harmonic transition-state theory on rev-vdW-DF2 run on reaction Al(N(CH3)2)(Me-amd)* → Al(Me-amd)* + N(CH3)2* on Al-terminated θ-CuAl2(001), Me-amd: N,N'-dimethylacetamidinate (remark: this method missed its lab check on barriers) finished: decadic logarithm of the forward rate coefficient in s⁻¹ at 200 °C = 6.0, decadic logarithm of the forward rate coefficient in s⁻¹ at 300 °C = 7.3, decadic logarithm of the forward rate coefficient in s⁻¹ at 400 °C = 8.2, 300 °C reverse rate constant per site at unit coverages, log10(k/s⁻¹) = 7.6
binary-encounter-Bethe (BEB) theory on Hartree-Fock orbitals with an ωB97M-V threshold run on gaseous CH2CHO, name: vinoxy radical finished: peak total electron-impact ionisation cross-section = 5.67 Å²
PBE0-D3(BJ)/SMD//B3LYP-D4 run on aqueous Si(OH)3-OSiH3 + HF reaction (Si–O cleavage, SiO2 cluster model), explicit solvation by 2 further H2O, 1 mol dm⁻³ etchant, by an associative mechanism (remark: this method missed its lab check; the change with temperature is unreliable) finished: log10 of the Eyring rate constant per bond (s⁻¹) at 80 °C and 1 M etchant = 1.9
HSE06 run on wurtzite ZnO in P63mc, Au on Zn's site, charge +2, spin 1/2, about Cs symmetry, nucleus: Zn with 4 O at 1.93 to 2.05 Å, 2.03 Å from the atom with the most spin (remark: the isotropic part lacks core polarization) finished: ⁶⁷Zn principal hyperfine coupling constant (smallest in magnitude) = -9.39 MHz, middle ⁶⁷Zn A-tensor principal value (ordered by magnitude) = -10.8 MHz, zinc-67 hyperfine interaction along the principal axis of strongest coupling = -11.0 MHz
HISS run on F on O's site in amorphous In-Zn oxide (In:Zn = 1:2), at an O site originally bonded to Zn at 1.96 Å, Zn at 2.03 Å, In at 2.06 Å, In at 2.46 Å, Fermi level at the conduction band minimum, against ½F2 and ½O2 (remark: a learned potential made the glass; not checked against measurements; one site in one model) finished: E^f (q = +1) = -1.31 eV, E^f (q = -1) = -0.32 eV
HSE06 run on an O vacancy holding one H in amorphous In-Ga-Zn oxide (In:Ga:Zn = 2:3:1), mean over 4 sites with 2 In + 2 Ga around the site (remark: a learned potential made the glass; not checked against measurements; the RPA puts such levels lower in energy; some of its traps are shallow in r2SCAN, and may ionise in a larger cell) finished: trap depth Ec − Et (+/-) = -0.58 eV, (+1/-1) charge transition level below the conduction band minimum, after any downhill hop in each charge state = -0.68 eV
rev-vdW-DF2//r²SCAN+rVV10 run on clean Cu(111) surface, reaction HfCl4 → HfCl3* + Cl* at a full inhibitor layer of (dimethylamino)dimethyl(octyl)silane (bound by SiMe2(nOct)(NMe2) → SiC12H28N* + ½ H2; 1.3 per nm²), supercell area of 1.48 nm² (remark: not checked against measurements; the inhibitors move aside, over an unknown barrier; the top may be a constrained point on the way into the layer) finished: apparent barrier (transition state vs. separated reactants) = 0.35 eV, inhibitor-induced shift in transition-state energy (inhibited minus uninhibited surface, each at its best site) = 0.98 eV
HSE06 ΔSCF on r²SCAN geometries run on amorphous oxide with a metal composition of In:Ga:Zn = 10:1:1, In atom (neighbours O at 2.06, 2.12, 2.21, 2.24, 2.24 and 2.63 Å; nearest metal In at 3.23 Å; 2.68 Å from the defect) at interstitial H (charge +1; as a hydroxyl; nearest metals In at 2.7 Å, In at 2.7 Å, In at 2.8 Å, In at 2.8 Å and In at 2.9 Å) (remark: not checked against measurements; a learned potential made the glass; without the cell's charged background, about 0.2 eV higher per unit of positive charge) finished: In 3d XPS binding energy shift vs. the mean over In atoms in the defect-free film = 0.39 eV
RPBE//rev-vdW-DF2 run on surface reaction TiCl2(ads) + H(ads) → TiCl(ads) + HCl(ads) on γ-TiAl(110), Al-terminated (remark: may include the slab's own magnetism) finished: energy barrier measured from the isolated adsorbed reactants = 2.17 eV
transition-state theory on ωB97M-V//r²SCAN+rVV10 run on α-cristobalite SiO2(101) with 4.9 Q3 silanols (single Si-OH) per nm², reaction O-H* + RuCpEt(CO)2 → O-Ru(C5H5)(CO)2* + C2H6 (first ligand exchange), surface supercell of 1.63 nm² (remark: r2SCAN+rVV10 missed its lab check on barriers) finished: log₁₀ of the first-order rate constant for reaction from the adsorbed state, in s⁻¹, at 100 °C = -3.1, log₁₀ of the first-order rate constant for reaction from the adsorbed state, in s⁻¹, at 200 °C = 0.2, log₁₀ of the first-order rate constant for reaction from the adsorbed state, in s⁻¹, at 300 °C = 2.4, log₁₀ of the first-order rate constant for reaction from the adsorbed state, in s⁻¹, at 400 °C = 4.0
transition-state theory on r²SCAN+rVV10 run on amorphous SiOCN containing 11 atomic percent hydrogen (modeled as Si40O40N18C10H14), reaction Si-O + HF → Si-F + H-O of one molecule with one Si-O bond, single typical site: bond length 1.62 Å, Si under attack with 3 O and 1 N neighbors, departing O with 2 Si neighbors and a bond angle of 120° (remark: not checked against measurements; the glass is a bond-switching model; the attacked bond doesn't fully break; a higher saddle may lie on the way; no tunnelling or back reaction) finished: lg A at 25 °C (prefactor A in s⁻¹, incl. ZPVE contribution) = 12.3, log10(k/s⁻¹) at 400 °C, with the molecule already next to the bond = 0.2, log₁₀ k_eff (effective rate per bond in s⁻¹, equilibrium with 1 bar gas, 400 °C) = -2.9, lg A at 400 °C (prefactor A in s⁻¹, incl. ZPVE contribution) = 11.8, log10(k/s⁻¹) at 900 °C, with the molecule already next to the bond = 5.0, log₁₀ k_eff (effective rate per bond in s⁻¹, equilibrium with 1 bar gas, 900 °C) = 0.6
r2SCAN run on graphite (0001), one impact of a neutral 5 eV Ar atom, at peak projectile force in an impact at 60° to the surface normal on a slab at 0 K, incoming line at perpendicular distances of 1.79 and 1.37 Å from two uppermost C atoms (remark: not checked against measurements; one trajectory, not a mean) finished: relative potential energy (reference: substrate at rest, projectile far from the surface) = 0.99 eV
PBEsol ΔSCF on r²SCAN+rVV10 geometries run on O(2×1)/Mo(110) with threefold-hollow adsorption at θ_O = 0.5, Cl atom (in Cl3Hf; bonded to Hf, and to Mo of the surface) of reacted HfCl4 (split into Cl3Hf (on Mo and O) and Cl (on Mo)), at a coverage of 0.89/nm² (remark: not checked against measurements; other products may be lower) finished: Cl 2p3/2 binding energy shift relative to Cl bonded to Hf in gas-phase HfCl4 (work function of the adsorbate-free surface added) = -1.90 eV
CCSD(T)//ωB97X-D3(BJ) run on the gas-phase ion-pair formation e⁻ + SeOBr → SeBr⁺ + O⁻ + e⁻ (remark: not checked against measurements) finished: thermodynamic energy threshold E_thr at 0 K = 11.55 eV
HSE06 run on α-GeSe in Pnma, Si on Ge's site finished: only stable charge state = 0.00 e
harmonic transition-state theory on optB88-vdW//rev-vdW-DF2 run on nitrogen loss from adsorbed HfNF (HfNF* → HfF* + N*) on the Hf/N-terminated HfN(100) slab (remark: the same calculation in rev-vdW-DF2 missed its lab check on barriers; the program warned about an electronic state; the saddle has no imaginary mode on a rigid slab) finished: 300 °C reverse rate constant per site at unit coverages, log10(k/s⁻¹) = 9.9
r²SCAN+rVV10 run on HF on hydroxylated β-Ga2O3(010) carrying 5.8 on-top and 5.8 bridging OH groups per square nanometre, molecular adsorption, coverage 0.73 nm⁻² (remark: at best metastable, as a reacted form is lower in r2SCAN+rVV10) finished: surface preparation energy (distortion to the adsorption geometry) = 0.51 eV, molecular deformation energy on adsorption = 0.51 eV, adsorbate-surface interaction energy E_int at the adsorbed geometry = -1.88 eV, nonlocal vdW term of the adsorption energy = -0.07 eV, zero-point energy change upon adsorption (ΔZPE) = 0.05 eV, highest harmonic ν̃ of the adsorbate = 1630 cm⁻¹
HSE06 ΔSCF on r²SCAN geometries run on diamond cubic Si in Fd-3m, B on Si's site next to In on Si's site, charge 0, atom: Si with 3 Si at 2.33 to 2.36 Å and 1 In at 2.54 Å, 2.5 Å from the defect (remark: such values missed their lab check; the ground state's spin is unsure; one k-point can split like atoms by about 0.3 eV; the frozen core may make Si's shifts 10 to 20% too large) finished: Si 2p XPS chemical shift relative to the defect-free host = -0.57 eV
transition-state theory on rev-vdW-DF2//r²SCAN+rVV10 run on clean TiN (100) facet, (2,4-dimethylpentadienyl)(ethylcyclopentadienyl)ruthenium adsorbed, supercell area of 1.16 nm² (remark: not checked against measurements) finished: activation energy for molecular desorption from the Arrhenius equation at 250 °C = 0.86 eV, log10 of the first-order rate constant for molecular desorption in s⁻¹ at 150 °C = 7.6, log10 of the first-order rate constant for molecular desorption in s⁻¹ at 250 °C = 9.6, log10 of the first-order rate constant for molecular desorption in s⁻¹ at 350 °C = 10.9, log10 of the first-order rate constant for molecular desorption in s⁻¹ at 450 °C = 11.8
RPBE-D3(0) on r²SCAN+rVV10 geometries run on single Cl atom on freestanding graphene with a pore formed by removing one C₆ ring and replacing the 6 edge atoms with N (remark: r2SCAN+rVV10 missed the one such barrier measured; partly strain, at r2SCAN+rVV10's lattice constant) finished: penetration barrier through the sheet from the landing site = 0.70 eV, energy of the membrane-crossing transition state relative to the separated atom and sheet = 0.14 eV, energy relative to ½ Cl2 (at the transition state for passing through) = 1.44 eV
DD-PBE0 on HSE06 geometries run on m-hafnia, hydrogen at an interstitial site (H_i), charge 0, spin 1/2, about C1 symmetry, nucleus: O with 3 Hf at 2.04 to 2.14 Å and 1 H at 2.20 Å, 2.2 Å from the atom with the most spin (remark: this charge is never the stable one; the sign means little, as η is near 1) finished: quadrupolar coupling constant χ of oxygen-17 = -0.64 MHz
ωB97M-V/C-PCM//B3LYP-D4 run on H3PO4 attack with Si–N bond breaking at the Si(OH)2-NH site of a Si(OH)2NH(SiH2NH)2 ring cluster representing silicon nitride in aqueous medium, explicit solvation by 3 further H2O, 1 mol dm⁻³ etchant, by an associative mechanism (remark: this method missed its lab check) finished: Gibbs energy ΔG of the Si–N bond-breaking transition state TS3 at 25 °C referenced to infinitely separated reactants = 21.8 kJ mol⁻¹, free energy of the product complex with respect to the isolated reactants at 25 °C = -48.2 kJ mol⁻¹
rev-vdW-DF2 run on bare GaAs(110), band of the Ga-Cl stretch of Cl bonded to Ga (one mode per cell) at the reacting site after the step HfCl4 → HfCl3* + Cl*, simulation cell of 1.4 nm² (remark: the product may have lower forms) finished: d_avg of the bonds involved in the stretching mode = 2.217 Å
rev-vdW-DF2//r²SCAN+rVV10 run on HfI4 adsorbed on amorphous Si3N4 (NH2: 4.3 nm⁻², NH: 4.3 nm⁻²), molecular adsorption, coverage 0.86 nm⁻² (remark: not checked against measurements; one small patch, and a learned potential made the glass; the surface is metastable, as it has a lower form; at best metastable, as a reacted form is lower in r2SCAN+rVV10) finished: energy of adsorption, negative when adsorption is favorable = -1.71 eV